Simulation summary

NaCl-type thallium iodide / r²SCAN / directionally averaged hole effective mass (harmonic mean) 0.396 m_0
ScGaO₃ [Cm] / GGA-PBE (remark: doubtful) / directionally averaged hole effective mass (harmonic mean) 2.748 m_0
ScGe2SbS5 [P3m1] / rev-vdW-DF2 / directionally averaged hole effective mass (harmonic mean) 1.277 m_0
BST50 [Pm], (100) plane strained biaxially by +1.6% / TPSS / directionally averaged hole effective mass (harmonic mean) 1.176 m_0
Sn₂Ge₃SiN₈ [Cm] / GGA-PBE / directionally averaged hole effective mass (harmonic mean) 0.859 m_0
hafnium germanate [P4̄m2] / SCAN (remark: doubtful) / directionally averaged hole effective mass (harmonic mean) 1.605 m_0
Li₂TiTeO₆ [R3], in the Li₂ZrTeO₆ lattice / r²SCAN (remark: doubtful: two programs disagree under PBEsol) / directionally averaged hole effective mass (harmonic mean) 3.974 m_0
YScAlInN₄ [Cm], -2.4% axial strain in the [001] direction / GGA-PBE / directionally averaged hole effective mass (harmonic mean) 0.626 m_0 / total energy per atom referenced to zero strain 2.738 meV per atom / σ (uniaxial, tension positive) -2.829 GPa
orthorhombic lead chloride, (001) plane strained biaxially by +1.5% / GGA-PBEsol / directionally averaged hole effective mass (harmonic mean) 3.608 m_0 / total energy per atom referenced to zero strain 1.679 meV per atom / average in-plane stress (tensile positive) 0.766 GPa
Al₄Te₂SeS [Pm], (100) plane strained biaxially by +1% / LDA / directionally averaged hole effective mass (harmonic mean) 1.657 m_0
WMoO₆ [Amm2], +1.5% axial strain in the [010] direction / r²SCAN (remark: doubtful) / directionally averaged hole effective mass (harmonic mean) 1.658 m_0
Mg₂GeSiN₄ [Pc] / GGA-PBE / directionally averaged hole effective mass (harmonic mean) 1.681 m_0
Al4TeSe2S [P3m1] / PBE+D3(BJ) / directionally averaged hole effective mass (harmonic mean) 0.312 m_0
Ag₃InS₂ [Ibam] / LDA / directionally averaged hole effective mass (harmonic mean) 0.176 m_0
ScBi₂GaO₆ [R3̄], (0001) plane strained biaxially by -3% / GGA-PBEsol / directionally averaged hole effective mass (harmonic mean) 1.631 m_0 / total energy per atom referenced to zero strain 24.44 meV per atom / average in-plane stress (tensile positive) -10.56 GPa
cristobalite-type BPO4 [I-4], +1.6% biaxial strain in the (001) plane, other dimensions held / GGA-PBEsol (remark: doubtful) / directionally averaged hole effective mass (harmonic mean) 2.824 m_0
KLuTi₂O₆ [Amm2] / PBEsol+U / directionally averaged hole effective mass (harmonic mean) 1.411 m_0
zirconium germanate [P2₁/m] / GGA-PBEsol / directionally averaged hole effective mass (harmonic mean) 2.224 m_0
hexagonal InGaO3 [P63/mmc] / GGA-PBEsol / directionally averaged hole effective mass (harmonic mean) 1.549 m_0
PI3 [R-3], at 2 GPa / r2SCAN+D3(BJ) (remark: doubtful) / directionally averaged hole effective mass (harmonic mean) 1.411 m_0
GeSi₃C₃Sn [C2], +4.5% biaxial strain in (001), no Poisson relaxation / optB88-vdW / directionally averaged hole effective mass (harmonic mean) 0.541 m_0
ZnSnO₂ [P4mm] / PBE+D3(BJ) (remark: doubtful) / directionally averaged hole effective mass (harmonic mean) 1.094 m_0
HfZr₃O₈ [I4̄2m], (110) plane strained biaxially by -1.5% / GGA-PBEsol (remark: doubtful) / directionally averaged hole effective mass (harmonic mean) 1.516 m_0
LaYTa₂O₈ [C2] / GGA-PBE / directionally averaged hole effective mass (harmonic mean) 2.012 m_0
ScNiSb [F-43m], on the lattice of YNiSb / GGA-PBEsol (remark: doubtful: the gap is so narrow that the bands may be inverted) / directionally averaged hole effective mass (harmonic mean) 0.311 m_0
Zr3TiS8, sheet, on the lattice of HfZr3S8 / r²SCAN / directionally averaged hole effective mass (harmonic mean) 0.263 m_0
CdZnS₂ [P3m1] / PBEsol+D3 / directionally averaged hole effective mass (harmonic mean) 0.394 m_0 / Voigt–Reuss–Hill shear modulus 23.34 GPa / polycrystalline Young's modulus (Hill) 63.62 GPa / elastic constant C11 105.7 GPa / elastic constant C12 61.87 GPa
AlBN₂ [P3̄m1] / revPBE+D3(BJ) (remark: doubtful: it relaxed to a cell whose proportions differ from the given one's by over 8%) / directionally averaged hole effective mass (harmonic mean) 2.433 m_0
bismuth selenochloride [Pnma] / LDA / directionally averaged hole effective mass (harmonic mean) 0.882 m_0
Sb₄Se₃Te₃ [Pmn2₁], (010) plane strained biaxially by -0.5% / LDA / directionally averaged hole effective mass (harmonic mean) 0.735 m_0
Cs2AgInCl6 [Fm-3m], on the lattice of Cs2AgInBr6 / r²SCAN (remark: doubtful) / directionally averaged hole effective mass (harmonic mean) 0.867 m_0
Ga₃PAs₂ [Cm], uniaxial strain ∥ [001]: +2.4%, transverse dimensions constant / GGA-PBE / directionally averaged hole effective mass (harmonic mean) 0.081 m_0 / total energy per atom referenced to zero strain 4.389 meV per atom / σ (uniaxial, tension positive) 2.695 GPa